DFT results

fluorinated anatase TiO2(101), with 5.2 terminal F and 5.2 bridging F per nm², after adsorbing 1.7 HF per nm², 1.16 nm² cell by r2SCAN+rVV10 (remark: a rebuilt layer, which a real surface needn't reach; from a provisional projection) -> mean ICOHP of the intact back bonds to F, O before the modification (lifted surface Ti bonded to 1 F of the added atoms) -3.52 eV, mean ICOHP of the intact back bonds to F, O after the modification (lifted surface Ti bonded to 1 F of the added atoms) -2.80 eV